DFT results

baddeleyite-type hafnium dioxide, tungsten–vacancy defect pair (W_Hf–V_Hf), total spin moment of 0 μB in the 0 charge state and 1 μB in the -1 charge state / DFT (r2SCAN) (remark: one charge is never the lowest (negative U); the host also self-traps holes; such energies were too low in their lab check) / vertical photoionization energy (hole release from charge 0): 3.89 eV